Ta2ZrCN2 (P3m1) | HSE06 | lowest zone-centre optic mode frequency (negative when imaginary): 93.89 cm-1
beta-BiAsO4 | HSE06 | lowest zone-centre optic mode frequency (negative when imaginary): 68.59 cm-1
GaAl2P2As (Imm2) | PBEsol | lowest zone-centre optic mode frequency (negative when imaginary): 89.22 cm-1 | κl,avg (300 K): 32.88 W/m-K | average lattice thermal conductivity of the isotopically pure crystal at 300 K: 33.36 W/m-K
La4Pd2Zn2BC (I4/mmm) | PBEsol | lowest zone-centre optic mode frequency (negative when imaginary): -26.81 cm-1
KLi2F3 (potassium lithium fluoride) (Immm) | AM05 | lowest zone-centre optic mode frequency (negative when imaginary): 127.3 cm-1
CdMg2STe2 (C222) | vdW-DF | lowest zone-centre optic mode frequency (negative when imaginary): 37.15 cm-1
K3NaZn2Se4 (potassium sodium zinc selenide) (Cm) | PBEsol | lowest zone-centre optic mode frequency (negative when imaginary): 62.47 cm-1 | one-third of the trace of the high-frequency dielectric tensor: 4.604 | direction-averaged n(0): 2.146
tellurobismuthite (Bi2Te3), uniaxially strained by -1.2% along [1-100] | GFN1-xTB (tight binding) | lowest zone-centre optic mode frequency (negative when imaginary): 45.49 cm-1